According to r²SCAN molecular dynamics, a recoiling O atom in Si2N2O (sinoite structure, axes c < b < a, bonded to 2 Si, 200-atom cell at 0 K, kicked about 3° off [001], 79° from pointing at a bonded neighbour, on a line that passes 0.2 Å from the O atom 4.8 Å ahead) (remark: may be off, as a trajectory didn't conserve energy well) has a peak displacement of the struck atom (17.2 eV recoil) of 4.89 angstrom.
At the r²SCAN molecular dynamics level, the W knock-on in WS2 (2H, bonded to 6 S, 150-atom periodic cell, 0 K, lattice optimised with r2SCAN+rVV10, four-index PKA direction [1 -0.71 -0.29 -0.73], 24° from the closest bond, path 1.0 Å from the S atom lying 2.2 Å ahead) shows a peak displacement of the struck atom (6.91 eV recoil) of 0.89 angstrom, a peak displacement of the struck atom (11.9 eV recoil) of 1.55 angstrom, a peak displacement of the struck atom (17.2 eV recoil) of 2.86 angstrom, a peak displacement of the struck atom (18.8 eV recoil) of 3.38 angstrom and a peak displacement of the struck atom (20.6 eV recoil) of 3.62 angstrom.